- Al2 As5 In4 Sb1 (space group P1, triclinic), Sn_Al defect (site 1 of 2), 1/4 substitution: r2SCAN lattice constant a 4.344 Å, lattice constant b 7.444 Å, lattice constant c 11.33 Å, mean distance from the doped site to its 4 nearest neighbours 2.719 Å, change in volume per atom 2.813 %
- Br1 Cd3 Cl3 F2 (space group Fmm2, orthorhombic): PBE density 3.568 g/cm³, mean distance to the nearest neighbour 2.381 Å, lattice constant a 8.561 Å, lattice constant b 11.25 Å, lattice constant c 10.86 Å, mean distance from Br to its 3 nearest neighbours 2.804 Å